Calculated properties

Q: What does DFT (LDA) give for K2NaH3Cl6 in C2/m (remark: doubtful: it includes the strain energy of another functional's geometry)?
A: The ΔE_mix vs. R-3m KHCl2 and R-3m NaHCl2 is 2.142 meV per atom.